[PET-OMat-S (machine-learned potential)] Ag9ZnIn2 [P4/mmm], neutral native Ag interstitial (Ag_i), 24-atom cell, from the pure elements: formation energy E_f = 2.61 eV
[r2SCAN] Al6As5Sb [Pmm2], neutral Sb-on-As antisite (site 2 of 3), 72-atom cell, from the pure elements: formation energy E_f = 0.95 eV
[r2SCAN] Ga6NP3As2 [Pm], neutral Ga-on-As antisite (Ga_As) (site 1 of 2), 24-atom cell, from the pure elements (remark: doubtful): formation energy E_f = 1.91 eV
[r2SCAN+rVV10] Ga3B3NAs5 [P2], neutral B monovacancy (V_B) (next to 4 As), 24-atom cell, from the pure elements (remark: doubtful): formation energy E_f = 0.30 eV
[HSE06] V5Al2C3 [R-3m], neutral C monovacancy (v_C) (site 2 of 2), 40-atom cell, from the pure elements (remark: doubtful: it includes the strain energy of another functional's geometry): formation energy E_f = 1.64 eV
[HSE06] Rb3PtO4 [I4/mmm], neutral Rb vacancy (8-fold site), 32-atom cell, from the pure elements (remark: doubtful: it includes the strain energy of another functional's geometry): formation energy E_f = 3.11 eV
[r2SCAN] InSn3Te4 [P4/mmm], neutral Te vacancy (next to 6 Sn), 32-atom cell, from the pure elements (remark: doubtful): formation energy E_f = 1.94 eV
[MS-B86bl] SrCa3Au4 [P4/mmm], neutral H interstitial defect (H_i), 32-atom cell, from the pure elements (remark: doubtful: it includes the strain energy of another functional's geometry): formation energy E_f = 0.02 eV
[r2SCAN] Fe2CoNi3 [Cmmm], neutral Co-on-Ni antisite (Co_Ni) (next to 2 Co, 6 Fe and 4 Ni), 36-atom cell, from the pure elements: formation energy E_f = 0.15 eV
[SevenNet-0 (machine-learned potential)] Hf2TiGeO8 [P2/m], neutral O monovacancy (V_O) (next to 1 Ge and 2 Hf), 24-atom cell, from the pure elements: formation energy E_f = 5.08 eV
[r2SCAN] WO3 [P-421m], neutral Li interstitial, 32-atom cell, W-rich: formation energy E_f = -2.40 eV
[PET-OMAD-S (machine-learned potential)] Ba3Sc2BiO9 [P-3m1], neutral Sc-on-Ba antisite (Sc_Ba) (site 1 of 2), 30-atom cell, from the pure elements: formation energy E_f = -1.96 eV
[HSE06] Hf4AuSnN2 [P-6m2], neutral Hf-on-Sn antisite (Hf_Sn), 32-atom cell, from the pure elements (remark: doubtful: it includes the strain energy of another functional's geometry): formation energy E_f = 0.50 eV
[PET-MAD-S 1.6 (machine-learned potential)] VSiSb [P4/nmm], neutral V vacancy, 24-atom cell, from the pure elements: formation energy E_f = 2.28 eV
[vdW-DF2] RhIn5 [Pmma], neutral N interstitial defect (N_i), 24-atom cell, Rh-rich (remark: doubtful: it includes the strain energy of another functional's geometry): formation energy E_f = 1.70 eV
[rev-vdW-DF2] HfZrGe2 [R-3m], neutral Hf-on-Zr antisite (Hf_Zr), 28-atom cell, from the pure elements (remark: doubtful: it includes the strain energy of another functional's geometry): formation energy E_f = 0.32 eV